Calculated properties

* LiLuF4 [I41/a], (123) surface: r2SCAN meta-GGA surface formation energy 0.70 J/m^2
* Y₃CuO₆ [P1̄], (11̄0) slab: r2SCAN meta-GGA surface formation energy 0.96 J/m^2
* NaAs [P21/c], (10-1) surface: r²SCAN+rVV10 surface formation energy 0.43 J/m^2
* CsScHf₃Se₈ [P3̄m1], (0001) slab: r²SCAN+rVV10 (remark: may be polar) surface formation energy 0.31 J/m^2
* CuGeO₃ [Pmmn], (001) slab: r²SCAN+U+rVV10 surface formation energy 0.24 J/m^2
* SrAl₂ThO₆ [P4/mmm], (111) slab: r2SCAN meta-GGA (remark: may be polar) surface formation energy 4.50 J/m^2
* ordered W₁.₅Mo₁.₅Al [R32], (0001) slab: r2SCAN meta-GGA surface formation energy 3.32 J/m^2
* In₂SnBi [P4mm], (201) slab: r²SCAN+rVV10 surface formation energy 0.48 J/m^2
* ThCu₄Cd [F4̄3m], (211) slab: r2SCAN meta-GGA surface formation energy 1.57 J/m^2
* Li3Mg2Zn2NbS8 [P-4], (103) surface: r2SCAN meta-GGA surface formation energy 0.48 J/m^2
* Li₄MgZn₂S₅ [P4̄m2], (100) slab: r2SCAN meta-GGA surface formation energy 0.60 J/m^2
* Y6Ni23 [R3m], (10-11) surface: r2SCAN meta-GGA surface formation energy 1.90 J/m^2
* Cu11Au7Si2 [P1], (100) surface: r2SCAN meta-GGA surface formation energy 1.29 J/m^2
* Ca₇CuZn₈O₁₆ [Pmn2₁], (010) slab: DFT (PBEsol) surface formation energy 1.12 J/m^2
* Zn₃As₂Se₆ [I4̄3m], (310) slab: r²SCAN+rVV10 surface formation energy 0.62 J/m^2
* LiAgInAlO₄ [P2₁/m], (101) slab: r2SCAN meta-GGA surface formation energy 0.91 J/m^2
* LiHg₂InS₄ [I4̄], (103) slab: r²SCAN+rVV10 surface formation energy 0.56 J/m^2
* HfZn [R3̄m], (101̄4) slab: r2SCAN meta-GGA surface formation energy 1.89 J/m^2
* NiV11O18 [P1], (10-2) surface: r2SCAN meta-GGA surface formation energy 1.38 J/m^2
* LaCuI4 [P4/nbm], (001) surface: r²SCAN+D4 surface formation energy 0.08 J/m^2
* W₃Si₄ [I4/mmm], (112) slab: r2SCAN meta-GGA surface formation energy 2.62 J/m^2
* Ni6IrZn3Ga2 [Pmmm], (100) surface, no spin: r2SCAN meta-GGA surface formation energy 1.80 J/m^2
* ordered Cs₀.₅Rb₀.₅CO₂ [P2₁/c], (102) slab: r²SCAN+rVV10 (remark: perhaps lowered by a distortion) surface formation energy 0.30 J/m^2
* AgCo2O4 [P2/m], (001) surface: r2SCAN meta-GGA surface formation energy 0.82 J/m^2